Calculated properties

compound; space group; system; method; result
trigonal ThSnI6; P-31c; In-on-Sn substitution; the study of a defect (r2SCAN+rVV10, against HSE06's band edges, with one trapped carrier's self-interaction removed); "classical energy barrier to non-radiative capture at the defect 0.42 eV; energy of formation of the defect with the Fermi energy at the gap centre, in the growth limit that favours it 0.11 eV; energy of the luminescence band maximum 0.89 eV"
orthorhombic Ir3In2GaB; Amm2; -; r2SCAN meta-GGA; net magnetization 0.00 μ_B/atom